compound	symmetry	system	theory	remark	result
In₂MgGeN₄	I-42m	silver interstitial	DFT-r2SCAN	with one Mg atom pushed out of its site	effective volume of one added silver atom 22.7 Å3
zinc-blende GeSi	-	silver interstitial	DFT-r2SCAN	-	effective volume of one added silver atom 14.7 Å3; change in total magnetic moment of the cell on adding one Ag atom 0.00 Bohr magnetons
scandium carbodiimide (Sc₂(CN₂)₃)	R-3c	silver interstitial	DFT-r2SCAN	in a cell of 22 atoms	effective volume of one added silver atom -0.6 Å3
Cd₄HgTe₅	R3m	silver interstitial	DFT-r2SCAN	-	effective volume of one added silver atom 21.0 Å3; change in total magnetic moment of the cell on adding one Ag atom 0.00 Bohr magnetons
GdGaO3	Pnma	interstitial Ag	DFT-r2SCAN	-	effective volume of one added silver atom 32.0 Å3; change in total magnetic moment of the cell on adding one Ag atom 1 Bohr magnetons
ZnCdTe₂	I-42d	silver interstitial	r2SCAN+rVV10	-	effective volume of one added silver atom 20.5 Å3; change in total magnetic moment of the cell on adding one Ag atom 0.00 Bohr magnetons
Ruddlesden-Popper Ba2ZrO4	I4/mmm	interstitial Ag	DFT-r2SCAN	-	effective volume of one added silver atom 18.8 Å3; change in total magnetic moment of the cell on adding one Ag atom 0.00 Bohr magnetons